Simulation summary

Formula  Case  Theory  Remark  lg(r_net / s⁻¹) per site, competing pathways excluded, T = 250 °C  lg(r_net / s⁻¹) per site, competing pathways excluded, T = 400 °C  lg(r_net / s⁻¹) per site, competing pathways excluded, T = 550 °C
amorphous SiO2 with 4.1 OH/nm²  reaction O-H* + MoO2Br2 → O-MoO2Br* + HBr at a full inhibitor layer of (dimethylamino)trimethylsilane (bound by SiMe3(NMe2) + H* → SiC3H9* + C2H7N; 2.8 per nm²), A = 1.45 nm², P = 10 Pa  transition-state theory on HSE06-D3(BJ)//r2SCAN+rVV10  not checked against measurements; one patch of a glass that a learned potential made; the slab has a lower form; with estimated vibrations  -8.3  -6.8  -5.7
NH2/NH-terminated amorphous Si3N4 (4.3 NH2/nm², 4.3 NH/nm²)  reaction N-H* + MoCl5 → N-MoCl4* + HCl at a full inhibitor layer of benzoic acid (bound by PhCOOH + NH2* → C7H5O2* + NH3; 4.3 per nm²), less one molecule per cell,, A = 1.16 nm², P = 10 Pa  transition-state theory on optB88-vdW//r2SCAN+rVV10  not checked against measurements; its edge-sharing tetrahedra may be unusually reactive; one patch of a glass that a learned potential made; the slab has a lower form; with estimated vibrations  -14.3  -11.6  -9.8